Computed values

Compound, Space group, Case, Theory, Atomic volume [A^3/atom]
PtNi, R-3m, +1% biaxial strain in the (11-20) plane, r2SCAN+rVV10, 13.4
BaSrHgP2, Cmc21, -, PBEsol+D3(BJ), 26.0